Compound & Case & Method & N↑ − N↓ in the atom's Voronoi cell [electrons] \\
\hline
3C-carborundum & antisite silicon on the carbon sublattice (SiC), 3C polytype, charge +1, spin 1/2, about Cs symmetry, nucleus: Si with 4 Si at 2.16 to 2.24 Å, part of the defect and with the most spin & DD-PBE0 on HSE06 geometries & 0.236 \\